First-principles data

amorphous SiO2 surface at a coverage of 4.1 F atoms per nm², N atom (bonded to H, C and N) of intact adsorbed 1,2,4-triazole, adsorbed at an areal density of 0.69/nm² by r2SCAN on r2SCAN+rVV10 geometries (remark: one small patch, and a learned potential made the glass; the surface is metastable, as it has a lower form) → ground-state q_Bader(N) -0.90 e, N Bader charge (core-hole state, incl. hole charge) -1.01 e, number of electrons gained by the adsorbate on core-hole formation from Bader analysis, which overestimates the charge transfer 0.10
additional N atom in a-Ru70Ta30, in one cell, at the most stable site, with nearby atoms Ta 2.05, Ta 2.09, Ru 2.10, Ta 2.13, Ru 2.14 Å away by r2SCAN meta-GGA (remark: a learned potential made the glass) → atoms-in-molecules (AIM) net charge on the N atom -1.39 e, rough estimate of the partial volume of nitrogen 4.2 Å3, largest displacement of any host atom (here Ta) 0.32 Å
bare TiN(100) surface, surface N atom (bonded to 5 Ti, and to Ti of the adsorbate; 0.1 Å above the adsorbate-free surface's top heavy atom) beside the adsorbed product of the step TiCl4 → TiCl3* + Cl*, adsorbed at an areal density of 0.86/nm² by r2SCAN on r2SCAN+rVV10 geometries (remark: not fully relaxed in its magnetic state; the product may have lower forms) → ground-state q_Bader(N) -1.84 e, N Bader charge (core-hole state, incl. hole charge) -1.54 e
O-enriched TiN(001)/monoclinic ZrO2(010)/TiN(001) heterostructure (O excess of 5.5 nm⁻²), N atom (bonded to 5 Ti at 1.97 to 2.37 Å; 3.1 Å from the defect's centre; in the electrode's outer plane) at O on N's site (in the electrode's outer plane) in a stack by r2SCAN meta-GGA (remark: one small model of the interface) → q_Bader(N) in the ground state -1.59 e
pristine β-Si3N4(0001), surface N atom (bonded to 2 Si, and to Ta of the adsorbate; 0.2 Å below the adsorbate-free surface's top heavy atom) beside intact adsorbed TaCl5, adsorbed at an areal density of 0.67/nm² by r2SCAN on r2SCAN+rVV10 geometries (remark: the surface is metastable, as it has a lower form; partly dissociated, with a bond stretched by over 18%; less sure, as electrons probably drifted into a level that the hole pulls down) → N Bader charge (core-hole state, incl. hole charge) -1.56 e
bare Pt(111) slab, N atom (in N2; bonded to N) of reacted N2O (split into N2 (on Pt) and O (on Pt)), adsorbed at an areal density of 0.94/nm² by r2SCAN on r2SCAN+rVV10 geometries (remark: other products may be lower) → ground-state q_Bader(N) 0.39 e, N Bader charge (core-hole state, incl. hole charge) -0.57 e, number of electrons gained by the adsorbate on core-hole formation from Bader analysis, which overestimates the charge transfer 0.94
wurtzite gallium(III) nitride, hydrogen at an interstitial site complexed with a scandium-for-gallium substitution (H_i–Sc_Ga), in the q = -1 charge state by r2SCAN meta-GGA → net atomic charge from Bader analysis for one N atom 2.0 Å from the center of the defect -1.65 e, 2-atom average of the N net atomic charge (Bader) at 2.1 Å from the defect center -1.67 e, 2-atom average of the Ga net atomic charge (Bader) at 2.3 Å from the defect center 1.63 e, 2-atom average of the Ga net atomic charge (Bader) at 2.8 Å from the defect center 1.61 e, 3-atom average of the N net atomic charge (Bader) at 3.0 Å from the defect center -1.60 e, net atomic charge from Bader analysis for one N atom 3.1 Å from the center of the defect -1.68 e
HfO2(-111) (monoclinic, hydroxylated, 2.3 terminal OH nm⁻² + 2.3 bridging OH nm⁻²), N atom (bonded to H, and to O and 2 Hf of the surface) of intact adsorbed NH, adsorbed at an areal density of 0.76/nm² by r2SCAN on r2SCAN+rVV10 geometries → ground-state q_Bader(N) -0.78 e, N Bader charge (core-hole state, incl. hole charge) -0.77 e, number of electrons gained by the adsorbate on core-hole formation from Bader analysis, which overestimates the charge transfer 0.72
hydroxylated α-Al2O3(0001) slab carrying 15.3 bridging OH groups per square nanometer of surface, N atom (bonded to 2 C and Ta; accepting an H bond from O; one of 3 alike) of intact adsorbed Ta(NtBu)(NMe2)3, adsorbed at an areal density of 0.73/nm² by r2SCAN on r2SCAN+rVV10 geometries → ground-state q_Bader(N) -1.27 e, N Bader charge (core-hole state, incl. hole charge) -1.20 e, number of electrons gained by the adsorbate on core-hole formation from Bader analysis, which overestimates the charge transfer 0.11, spread of initial-state N 1s binding-energy shifts over like sites (maximum minus minimum) 0.29 eV
bare W(110) slab, N atom (in C4H12N2Ti; bonded to 2 C and Ti) of the adsorbed product of the step Ti(NMe2)3* → Ti(NMe2)2* + NMe2* (earlier: Ti(NMe2)4 dissociates at its bond to NMe2), adsorbed at an areal density of 0.88/nm² by r2SCAN on r2SCAN+rVV10 geometries (remark: the product may have lower forms) → ground-state q_Bader(N) -1.28 e
bare GaAs(110) surface, N atom (in N2, which has no bond to the surface; bonded to N; one of 2 alike) of reacted N2O (split into N2 (with no bond to the surface) and O (on Ga)), adsorbed at an areal density of 0.74/nm² by r2SCAN on r2SCAN+rVV10 geometries (remark: other products may be lower; less sure, as electrons probably drifted into a level that the hole pulls down; a charge-transfer final state, so the main line may lie higher) → N Bader charge (core-hole state, incl. hole charge) -0.67 e, number of electrons gained by the adsorbate on core-hole formation from Bader analysis, which overestimates the charge transfer 0.73
bare CoSi2(111) slab whose topmost trilayer is Si–Co–Si, N atom (bonded to 2 C and Si, and to Si of the surface) of intact adsorbed SiH3(NMe2), adsorbed at an areal density of 0.91/nm² by r2SCAN on r2SCAN+rVV10 geometries (remark: at best metastable, as a reacted form is lower) → ground-state q_Bader(N) -1.61 e, N Bader charge (core-hole state, incl. hole charge) -1.39 e, number of electrons gained by the adsorbate on core-hole formation from Bader analysis, which overestimates the charge transfer 0.38